r2SCAN+U predicts that MgMn(SeO$_4$)$_2$ (No. 119) has a √⟨u²⟩ per Cartesian component for Mg at 0 K of 0.062 Å, a √⟨u²⟩ per Cartesian component for Mn at 0 K of 0.046 Å, a √⟨u²⟩ per Cartesian component for Se at 0 K of 0.036 Å and a √⟨u²⟩ per Cartesian component for O at 0 K of 0.064 Å. r2SCAN gives HfB$_{12}$ (No. 225) a √⟨u²⟩ per Cartesian component for Hf at 298 K of 0.080 Å and a √⟨u²⟩ per Cartesian component for B at 298 K of 0.064 Å.